PBEsol predicts that a neutral Y-on-Li antisite in LiYS2 in I41/amd (32-atom cell, from the pure elements) (remark: doubtful) has a formation energy of -1.10 eV.